Pr3Si2O8Cl (C2/c) | r²SCAN | m_h* (19° from c*) 3.0 m0 | hole effective mass along the b axis 4.4 m0 | hole effective mass m_h* at 19° from [100] 10 m0
NaAgGeF6 (P-31c, #163) | r²SCAN | hole effective mass m_h* in the (001) plane 7.7 m0 | c-axis hole effective mass 6.0 m0
RbCu2Br2Cl (Cmcm, #63) | r²SCAN+rVV10 | c-axis hole effective mass 6.9 m0 | hole effective mass along the b axis 22 m0 | a-axis hole effective mass 24 m0
thallium vanadium oxide (Tl3V5O14) (P31m, #157) | r²SCAN | hole effective mass m_h* in the (001) plane 4.6 m0 | c-axis hole effective mass 1.2 m0